Formula	Symmetry	Method	Result
Sb<sub>2</sub>(AsO<sub>4</sub>)(PO<sub>4</sub>)	P-1	r2SCAN	high-frequency dielectric constant ε<sub>∞</sub> (r2SCAN) 3.55
NaSnSb	P6<sub>3</sub>mc	r²SCAN+rVV10	average electron effective mass 0.24 m₀